Computed values

## In2 N8 Ti9 (P$\bar{3}$m1), spin-orbit: if heavy
isotropic Eliashberg theory in r2SCAN results
T$_{c}$ (iso. Eliashberg, r2SCAN, incl. any SOC correction): 7.9 K